When the (001) face of P1 Rh1 Se1 (space group P213) (11.6 Å film) is calculated with PBEsol, the electron affinity (EA) is 4.93 eV.
When an Al dopant on a Ga site (site 3 of 4) in ordered GaP0.5As0.5 (space group P1) (under +2% of biaxial strain in the (010) plane ({110} on the underlying cubic axes), 1 in 16) is calculated with HSE06 (remark: doubtful: it includes the strain energy of another functional's geometry), the ΔE_sub is -0.37 eV.
When the (0001) face of Co3 Ni3 Pt1 (space group P63/m) (4.1 Å film) is calculated with HSE06, the E_vac − EF is 4.40 eV.
We ran r2SCAN+D3(BJ) on a neutral Te-on-Se antisite (site 1 of 2) in Zn4Se3Te (space group Amm2) (32-atom cell, from the pure elements) and found that its formation enthalpy is 0.66 eV.
When the (10-10) face of Al3 Ru1 Ti2 (space group P63/mmc) (13.2 Å film) is calculated with PBEsol, the E_vac − EF is 3.98 eV.
We ran PBEsol on the (010) face of In1 Se3 Y1 (space group P21/m) (8.3 Å film) and found that its VBM depth below vacuum is 5.77 eV.
When Cd3 Mg1 S1 Se1 Te4 Zn2 (space group Cm) is calculated with MACE-MPA-0 (machine-learned potential), the volume per atom is 31.0 Å³ per atom.
We ran HSE12s on the (11-20) face of Cu1 Ga1 La1 Pd1 (space group R3m) (4.3 Å film) (remark: doubtful: it includes the strain energy of another functional's geometry) and found that its E_surf is 1.08 J m-2.
We ran B3PW91 on a N dopant on an As site (site 1 of 2) in Al8 As2 P3 Sb3 (space group Cm) (1 in 4) (remark: doubtful) and found that its theoretical largest spacing between adjacent energy levels near the Fermi level is 0.264 eV and its theoretical ε(lowest unoccupied) − ε(highest occupied) is 0.264 eV.
We ran r2SCAN on F6 Mo1 V1 (space group P4/mmm) (remark: doubtful: two programs disagree under PBEsol) and found that its net magnetization is 0.62 μB/atom.
We ran HSE06 on the (001) surface of TiTa2Ge6 (space group C222) (20.2 Å film) and found that its average DOS within approximately ±0.2 eV of the Fermi level is 0.446 states/eV per atom.
We ran PBEsol on the (11-20) surface of YGaN2 (space group P3m1) (5.3 Å film) and found that its electron affinity (EA) is 2.69 eV.
We ran HISS on Pd1 V5 (space group C2/m) and found that its theoretical band gap Eg is 0.00 eV.
We ran AM05 on the (100) face of Cd2 S4 Se1 Zn3 (space group I-4m2) (3.9 Å film) (remark: doubtful: it includes the strain energy of another functional's geometry) and found that its E_surf is 0.37 J m-2.
We ran r2SCAN on a neutral vanadium antisite on the Se site (site 2 of 3) in Mo3 S5 Se3 V1 (space group Pm) (24-atom cell, from the pure elements) (remark: doubtful: it includes the strain energy of another functional's geometry) and found that its formation enthalpy is 2.22 eV.
When an As dopant on a Se site in Li1 Rb1 Se2 Zn1 (space group I-4m2) (1 in 18) is calculated with HSE06, the theoretical largest spacing between adjacent energy levels near the Fermi level is 1.321 eV, the theoretical ε(lowest unoccupied) − ε(highest occupied) is 1.321 eV, the net spin magnetisation per cell is 1 μ_B and the largest on-site spin moment is 0.429 μ_B.